First-principles data

VN (P-6m2), Pd migration by the vacancy mechanism, on N's site, paired with a vacancy of N by RPBE on r2SCAN geometries (remark: not checked against measurements; an upper bound; activation energies built on it missed their lab check) → migration energy in the (001) plane 3.06 eV, upper bound on the barrier to 3D long-range migration, Em 3.44 eV, highest saddle-point energy for solute jumps, relative to the most stable solute–vacancy pair 1.00 eV
aqueous oxidation of an edge SiF2-Si linkage in an H-terminated 10-atom Si cluster that represents the (100) surface, by H2O2 in the presence of the F⁻ ion, 3 explicit H2O added, c(etchant) = 1 mol/L, etchant parts already associated, alternative path other than the lowest, multistep oxidation by r2SCAN-D4/SMD//B3LYP-D4 (remark: this method missed its lab check; the vibrations don't confirm a saddle) → activation free energy at 25 °C (largest rise from the reactants or any earlier minimum) 20.4 kJ mol⁻¹